## zincblende ZnO with 8.33% Co cation substitution, stress-free, one quasi-random Zn44Co4O48 cell
HSE06 on r2SCAN+rVV10 geometries results
remark: this method missed its lab check; an electronic state is unsure; a structure has almost no gap, so the k-mesh may be too coarse
computed bandgap energy (counting any defect levels): 1.93 eV

## CH<sub>3</sub>OH on the (111) surface of iridium precovered with 2.9 CH<sub>2</sub>CHCH<sub>2</sub> species per nm², 1.03 nm² cell
rev-vdW-DF2 results
maximum C-H bond length within the adsorbate: 1.11 Å
adsorbate C–O bond length: 1.43 Å
adsorbate O–H bond length: 0.99 Å

## a-InGaZnO (In:Ga:Zn = 1:2:1), O atom (neighbours Ga at 1.85 Å (which has 5 O), Ga at 1.87 Å (5 O), In at 2.11 Å (6 O)), defect-free, quenched sample 7, 1 eV broadening, energy scale calibrated to ZnO's measured peak
r2SCAN with a full core hole results
remark: such values missed their lab check; a learned potential made the glass
X-ray absorption onset E<sub>onset</sub> at the O K edge (0.25 Mb criterion): 532.65 eV
O K-edge absorption centroid position in the 528–548 eV window: 539.04 eV
position of the 1st of 3 absorption peaks at the O K edge: 534.4 eV
O K-edge absorption peak energy (2nd of 3 peaks): 538.1 eV
O K-edge photoabsorption peak location (no. 3 of 3): 540.9 eV

## aqueous cleavage of the Si-O bond of Si(OH)-O at a bridgehead of the cage Si(OSiH2O)3SiH (a cluster model of SiO2) by water, 3 further explicit waters, in pure water, an alternative to the lowest path found, associative path
ωB97M-V/C-PCM//B3LYP-D4 results
remark: this method missed its lab check; rough, as a constrained structure stands in for a saddle
maximum Gibbs energy rise from the reactants or any minimum to a later transition state at 25 °C: 106.0 kJ/mol

## H at an interstitial site in amorphous In-W-Zn oxide (In:W:Zn = 3:1:2 at. ratio), 155-atom sample no. 5
r2SCAN results
remark: a learned potential made the glass; not checked against measurements; the RPA puts such levels lower in energy
thermodynamic transition level (+1/-1) below E<sub>C</sub> (most favorable site per charge state, only hydride configurations at q = -1): -0.47 eV
E<sub>c</sub> − E(+1/-1), lowest-energy site for each charge state: 0.16 eV

## ScAl (#221), free-standing 1.36 nm diameter [110] nanowire, 36 atoms per repeat, as Al18Sc18
RPBE on rescaled r2SCAN geometries results
remark: functionals differ widely on its moments
max. site magnetic moment: 0.30 Bohr magnetons
minimum local magnetic moment (negative if antiparallel to the largest): -0.28 Bohr magnetons
Σμ_i over all atoms in the 36-atom cell: 0.25 Bohr magnetons

## amorphous oxide of In and Ga in the atomic ratio 3:1, In atom (bonded to 6 O at 2.07 to 2.39 Å), defect-free, quenched sample 8
LAK on r2SCAN geometries results
remark: such values missed their lab check, which had only other elements; a learned potential made the glass
¹¹⁵In quadrupole coupling C_Q (eQV_zz/h): 279 MHz

## amorphous In-Ga-Zn oxide (In:Ga:Zn = 2:3:1), O atom (bonded to 1 In and 2 Ga; 2.49 Å from the defect) at an O vacancy holding one H (charge -1; as H on metal; the missing O was bonded to 2 In and 1 Ga; nearest metals In at 1.6 Å, Ga at 2.4 Å, In at 2.4 Å, Ga at 2.8 Å and Zn at 3.1 Å)
r2SCAN results
remark: such values missed their lab check; a learned potential made the glass; metals trap two of the electrons, and in HSE06 such forms are almost never as stable as charge +1
nuclear quadrupole coupling constant C_Q of ¹⁷O: 4.89 MHz
electric field gradient asymmetry parameter: 0.73

## B3-type AlN with cation-site occupancies of 8.33% Ga and 8.33% Lu, stress-free, one quasi-random Al40Ga4Lu4N48 cell
HSE06 on r2SCAN+rVV10 geometries results
remark: this method missed its lab check
computed bandgap energy (counting any defect levels): 4.40 eV

## beta-Ga<sub>2</sub>O<sub>3</sub> (#12), Au<sub>Ga</sub> defect, on the Ga site with 6 O neighbours at a mean 2.00 Å, net spin 1 μB at charge +1 and 0 μB at charge 0
HISS + one-dimensional multiphonon theory with HSE06 coupling results
remark: the host also self-traps holes; depends on where the coupling is taken; such values missed their lab check badly, and real capture can be far faster
direct NMP hole capture cross section, 300 K, charge state 0: 9.8e-19 cm²

## Mg diffusion along the Σ19 (331)[1-10] symmetric tilt grain boundary in fcc Al
PBEsol results
remark: the same calculation in r2SCAN missed its lab check
substitutional magnesium energy relative to the most stable magnesium state there: 0.00 eV
relative stability of the Mg_Al–V_Al pair (energy above the most stable Mg state there): 0.17 eV
energy difference between the Mg interstitial or interstitialcy and the most stable state of Mg there: 0.29 eV

## cubic CaF<sub>2</sub>, Re<sub>Ca</sub> defect
DD-RSH-CAM results
remark: spin-orbit coupling matters here, and is left out; less sure for a partly filled d or f shell; the carriers may be the host's own; a charge may not be stable; the host's gap may be too wide
transition level (+3/+4) above E<sub>v</sub>: 3.22 eV
transition level (+3/+4) below E<sub>c</sub>: 10.13 eV

## hydroxyl-covered monoclinic HfO<sub>2</sub>(001) with a bridging OH density of 7.6 × 10¹⁴ cm⁻², surface O atom (bonded to H and 2 Hf, and to Sn of the adsorbate; 0.3 Å above the adsorbate-free surface's top heavy atom) beside reacted Sn(NMe2)4 (turned into C8H25N4Sn (with H from the slab, on Hf and O)), coverage 0.95 per nm²
r2SCAN+rVV10 results
remark: other products may be lower
d_O-H: 0.97 Å
O-Hf bond length (min): 2.20 Å
length of the longest oxygen–hafnium bond: 2.44 Å
bond length between surface O and adsorbate Sn: 2.43 Å

## MoSi<sub>2</sub> (#139), vacancy-assisted palladium migration, on Si's site, paired with a vacancy of Si
PBEsol on r2SCAN geometries results
remark: not checked against measurements; an upper bound; activation energies built on it missed their lab check
barrier to migration parallel to the (001) plane: 0.85 eV
upper bound on the migration barrier for three-dimensional diffusion: 2.55 eV
E<sub>saddle</sub>,max (solute hops) − E<sub>min</sub> (solute–vacancy pair): 0.29 eV

## dissociation of adsorbed AlH(CH<sub>3</sub>)<sub>2</sub> into Al(CH<sub>3</sub>)<sub>2</sub>* and H* on Al-terminated RuAl(100) bearing 6.5 CH<sub>3</sub> per nm², 1.07 nm² cell
r2SCAN+rVV10//rev-vdW-DF2 results
remark: the same calculation in rev-vdW-DF2 missed its lab check on clean surfaces' barriers; the barrier may be too high, as the path starts above the reactants' lowest state; the layer rearranges into a higher form than its reference, and a lower one may exist
barrier height from the adsorbed reactant to the transition state: 1.56 eV
apparent activation energy relative to the gas-phase reactant: -0.03 eV
transition-state energy relative to that on the clean surface, both referenced to the gas phase: 0.93 eV

## CH<sub>3</sub>CH(CH<sub>3</sub>)OH(ads) → CH<sub>3</sub>CH(CH<sub>3</sub>)O(ads) + H(ads) on Mo(110) at a C<sub>6</sub>H<sub>6</sub> precoverage of 1.7 nm⁻², 1.75 nm² cell
harmonic transition-state theory on r2SCAN+rVV10//rev-vdW-DF2 results
remark: the same calculation in rev-vdW-DF2 missed its lab check on clean surfaces' barriers; may be too fast, as any rise to the separated fragments isn't counted
log10 k<sub>fwd</sub> (s⁻¹) at 200 °C: 12.8
log10 k<sub>fwd</sub> (s⁻¹) at 300 °C: 12.8
log10 k<sub>fwd</sub> (s⁻¹) at 400 °C: 12.8